r²SCAN+D3(BJ)-ATM predicts that ordered ScOI0.75Br0.25 (space group Cm, monoclinic) (remark: doubtful: the cell and its end members may not have kept one structure) has a formation energy referenced to the C2/m phases of ScOI and ScOBr of -6.091 meV/atom.
PET-OMat-S (machine-learned potential) predicts that CsTlIn2Br4 (cesium thallium indium bromide) (space group P2/m, monoclinic) has a K_0 of 15 GPa.
r2SCAN predicts that HgInAlTe4 (mercury indium aluminum telluride) (space group I-4, tetragonal) has a min. optical phonon freq. at Γ (imag. as negative) of 39.77 cm-1.
MACE-MPA-0 (machine-learned potential) gives ordered GeTe1.75Se0.25 (space group P3m1, trigonal) an E_f of 0.0 eV/atom.
HSE06 gives Rh2PdAuNi4Ge4 (space group I4mm, tetragonal) (-0.8% (001) biaxial strain) a density of states within about 0.4 eV of the Fermi energy of 0.172 states/eV per atom, a total energy per atom referenced to zero strain of 1.535 meV/atom and a mean biaxial stress (tension positive) of -2.328 GPa.
HSE06 gives intermetallic YZn3Al2 (space group P6/mmm, hexagonal) an E_f of -0.2 eV/atom.
r²SCAN+rVV10 predicts that TiCo2Pt (space group P4/mmm) (-2.25% biaxial strain in the (001) plane) (remark: doubtful) has a density of states within about 0.2 eV of the Fermi energy of 0.473 states/eV per atom, a mean Fermi velocity ⟨v_F⟩ of 3.248 10⁵ m/s, a spin polarization around the Fermi energy of -89.18 %, a maximum local spin moment of 1.407 μB, a total energy per atom referenced to zero strain of 15.66 meV/atom and a mean biaxial stress (tension positive) of -8.971 GPa.
RS-DDH gives CsBrF2 (space group R-3m, rhombohedral) (-0.75% (0001) biaxial strain) a calculated bandgap energy of 6.7 eV.
PBEsol predicts that Cd6TeSe5 (space group P31m) has a K_0 of 50 GPa.
PBEsol predicts that B2 MnPd (space group Pm-3m, cubic) (+2% (110) biaxial strain) (remark: not the ground state; without LO-TO splitting) has a highest-frequency Γ mode without LO–TO splitting of 214 cm-1.
PBEsol gives ZrNbCGa (space group P-3m1) a min. optical phonon freq. at Γ (imag. as negative) of 74.60 cm-1, a phonon resistivity ρ_ph perpendicular to c at T = 300 K of 36.21 micro-ohm cm, a c-axis ρ_e-ph at 300 K of 35.23 micro-ohm cm, an electron-phonon coupling parameter of 0.264 and a conduction-electron mean free path at 300 K of 8.895 nm.
HSE06 predicts that AlMo5 (space group Cmmm) has a Debye temperature from elastic wave velocities of 461.1 K.